Calculated properties

When DB_In (back bonds to 2 As + 1 O) near the HfO2/InAs interface on the In-terminated (001) face of InAs (0.2 Å beneath interface 1 in InAs, upper cation-terminated (001) InAs–HfO2 interface) is calculated with TASK (remark: one site in one model; shallow levels aren't counted), the charge state stable throughout the band gap of InAs is 1 e.